DFT results

GGA-PBEsol run on rhombohedral Ti2AlC (R-3m, No. 166), Ti_Al^0, pure-element reservoirs, 28-atom supercell finished: defect formation enthalpy ΔHf = 1.07 eV
GGA-PBEsol run on orthorhombic SrPb3Te4 (Cmmm, No. 65), V_Te^0 (next to 5 Pb and 1 Sr), pure-element reservoirs, 32-atom supercell finished: defect formation enthalpy ΔHf = 2.34 eV